Formula	Space group	Case	experiment	Theory	Remark	Result
Li2SnS2	P-3m1	-	-	r2SCAN, of the electrons alone, at long wavelengths	-	refractive index anisotropy (Δn) 0.219; refractive index (RI) 2.647
Al2Ti5N8H2	P-3m1	spin-orbit: if heavy	-	linear response in r2SCAN	-	EPC constant λ 0.92
AcPaO4	R-3m	temperature: 300	-	r2SCAN	-	lattice thermal conductivity along [001] at room temperature obtained by solving the BTE with r2SCAN force constants 9.13 W/(m·K)
GeTe	Cmc21	-	GeTe (R3m): refractive index 6 (polycrystal, 298 K, zero-frequency limit, electronic part only)	HSE06, on the structure from r2SCAN+D4, of the electrons alone, at long wavelengths	-	birefringence at the HSE06 level 1.583; HSE06 refractive index 5.394
Sr2NiZn2As3	P6_3/mmc	-	-	r2SCAN	-	magnetization μ_0M (r2SCAN) 0.02 T
Cu2B2Se3S	C2	-	-	Boltzmann equation in r2SCAN	-	off-diagonal share of κ_lat at room temperature with the r2SCAN meta-GGA 2.00 %; ratio of maximum to minimum directional lattice thermal conductivity at room temperature from the Boltzmann transport equation with the r2SCAN functional 1.11; lowest directional κL at room temperature (r2SCAN, phonon BTE) 6.77 W/(m·K); r2SCAN average phonon linewidth-to-frequency ratio at room temperature 1.7 %; average κL at room temperature (BTE, r2SCAN) 7.04 W/(m·K)
vacancy-ordered double perovskite Cs2TeBr6	Fm-3m	temperature: 600, bands: hse06, doping: 21	-	Boltzmann transport at a constant relaxation time (r2SCAN's bands fitted to HSE06's, with spin-orbit coupling)	-	CRTA Seebeck coefficient α at a p-type doping level of 10²¹ cm⁻³ and 600 K 132 μV K⁻¹; hole conductivity effective mass at p = 10²¹ cm⁻³ and 600 K 2.00 m₀; Nv*K* (p = 10²¹ cm⁻³, T = 600 K) 1.4; power factor S²σ at optimal hole doping at 600 K for a relaxation time of 10 fs 28.0 μW/(cm K²); peak thermoelectric power factor (PF) for holes along the most favourable axis at 600 K with a constant relaxation time of 10 fs 28.0 μW/(cm K²); p-type power factor anisotropy at 600 K (best-axis peak over worst-axis value at the same doping) 1.0
ordered Sn0.2Ge0.8Te	R3m	-	-	HSE06+D3	-	formation energy from the elements -0.12 eV/atom
Cs3Ag2	C2/m	spin-orbit: if heavy	-	r2SCAN	-	logarithmic moment ω_log of the Eliashberg spectral function at the r2SCAN level, after any spin-orbit correction 2.9 meV; λ × mean-squared phonon energy from r2SCAN (SOC correction included, if any) 4 meV²
PbAs2O6	P-31m	-	-	r2SCAN	-	magnetic moment per atom 0.00 μ_B/atom
Li5MgHf18N24	P-3m1	-	-	r2SCAN, for the best-conducting or the mean polarisation	-	lowest plasmon energy for the electric field along the most conductive direction or averaged over directions 1.98 eV
Ac2Te3S2	Cmcm	wavelength: 633, thickness: 10	-	r2SCAN, from the optical spectrum	-	plasma frequency of the conduction electrons 5.93 eV
MoTc6C	R-3	-	-	r2SCAN	-	K0 312 GPa
MgRhGa	P-3m1	-	-	r2SCAN	-	formation energy from the elements -0.54 eV/atom
TlBaTiNbO6	R3m	-	-	r2SCAN	without LO-TO splitting	maximum zone-center phonon frequency (no LO-TO splitting) 820 cm⁻¹
MgZr3N4(100) surface	I4/mmm	-	-	r2SCAN	-	electron work function 2.06 eV